Simulation summary

ordered Sn0.5Ge0.25Si0.25O2 (Cmmm), -3% axial strain in the [010] direction / PBEsol / electron effective mass: 0.23 m₀
Al3AsSb2 (P3m1) / PBE+D3 / electron effective mass: 0.10 m₀